{"compound": "MgPt2Si2", "space_group": "C2/m", "system": "(100) surface, 9.9 Å film", "method": "r2SCAN meta-GGA", "vacuum work function [eV]": 4.25}
{"compound": "Hf3TiS4Se4", "system": "Cl at the S position (Cl_S) (site 4 of 4) in a sheet, 1 in 12", "method": "DFT (PBEsol)", "remark": "doubtful", "vacuum work function [eV]": 5.21}
{"compound": "aluminum vanadium oxide (Al2VO5)", "space_group": "Cmcm, no. 63", "system": "(010)-oriented surface, 9.3 Å film", "method": "r2SCAN meta-GGA", "vacuum work function [eV]": 5.06}
{"compound": "Ag-Zn-Ga compound Ag2Zn3Ga2", "space_group": "C2/m, no. 12", "system": "(100)-oriented surface, 4.3 Å film", "method": "r2SCAN meta-GGA", "vacuum work function [eV]": 4.28}
{"compound": "yttrium zirconium arsenide (YZrAs)", "space_group": "I4/mmm, no. 139", "system": "(100)-oriented surface, 4.0 Å film", "method": "HSE06 hybrid DFT", "vacuum work function [eV]": 3.48}
{"compound": "Mg-Sc-Pt compound Mg8ScPt6", "space_group": "R-3, no. 148", "system": "(11-20)-oriented surface, 7.7 Å film", "method": "optB88-vdW", "vacuum work function [eV]": 4.16}
{"compound": "barium yttrium sulfide (BaY2S3)", "space_group": "P-3m1, no. 164", "system": "(10-10)-oriented surface, 3.4 Å film", "method": "HSE06 hybrid DFT", "vacuum work function [eV]": 3.70}
{"compound": "CaZr5N6", "system": "(010) film, about 15 Å thick ({110} on the underlying cubic axes), with As for the outermost N", "method": "r2SCAN meta-GGA", "vacuum work function [eV]": 4.53}